First-principles data

NiAlGe in F-43m
functional: LDA
volume: 14.0 Å³/atom

RhCu₂Al in #123
functional: MACE-MPA-0 (machine-learned potential)
volume: 12.9 Å³/atom

Ba2Pt3 in P-3m1
functional: HSE06
volume: 34.3 Å³/atom

MgZnO2 in P63mc, at 6 GPa
functional: rigid-ion Morse (force field)
volume: 11.4 Å³/atom